Calculated properties

formula  symmetry  case  method  result
yttrium monochloride  -  2D slab  DFT-PBEsol  unit-cell edge length a 3.660 angstrom; average nearest-neighbor distance ⟨d_NN⟩ 2.743 angstrom; thickness d from the bottommost to the topmost atom 6.321 angstrom
ordered Hf₀.₇₅Zr₀.₂₅O₂  #111  -3.6% equibiaxial strain in (001)  DFT-PBEsol  unit-cell edge length a 4.854 angstrom; c-axis lattice parameter 5.242 angstrom; crystal density 10.15 g/cm³; average nearest-neighbor distance ⟨d_NN⟩ 2.022 angstrom; min. Zr–1NN distance 2.041 angstrom; largest Zr–ligand distance in the first coordination shell 2.041 angstrom
ordered Zr₀.₅Ti₀.₅Te₀.₇₅Se₁.₂₅  -  2D slab  DFT-PBE  unit-cell edge length a 7.428 angstrom; lattice constant b 12.98 angstrom; average nearest-neighbor distance ⟨d_NN⟩ 2.635 angstrom; thickness d from the bottommost to the topmost atom 3.783 angstrom
SnSi₂O₆  #5  uniaxial [100] strain of -1.5%  DFT-PBEsol  unit-cell edge length a 9.063 angstrom; lattice constant b 4.878 angstrom; c-axis lattice parameter 5.709 angstrom; crystal density 3.565 g/cm³; average nearest-neighbor distance ⟨d_NN⟩ 1.661 angstrom; min. O–1NN distance 1.622 angstrom